Calculated properties

| Crystal | System | Theory | Remark | Effective Hubbard correlation energy U of the defect at charge 0 [eV] |
|---|---|---|---|---|
| C_Si near the interface of SiO2 with the polar (0001) and (000-1) faces of 4H-SiC | 1.4 Å into the 4H-SiC from interface 2, the C face, (000-1), of 4H-SiC against SiO2, at a site bonded to 4 C | HISS | one site in one model; the same calculation in HSE06 missed its lab check | 3.76 |